cubic Li2MgSn [Fm-3m] by PBE => lowest optical phonon at the zone centre (negative if imaginary) 136.0 cm⁻¹
Al4P2AsSb [Amm2] by PBE => lowest optical phonon at the zone centre (negative if imaginary) 59.35 cm⁻¹
tetragonal Si11Sn [P-4m2] by PBEsol => lowest optical phonon at the zone centre (negative if imaginary) 63.57 cm⁻¹
Mg2TiGeO6 [R3] by MACE-MPA-0 (machine-learned potential) => lowest optical phonon at the zone centre (negative if imaginary) 178.7 cm⁻¹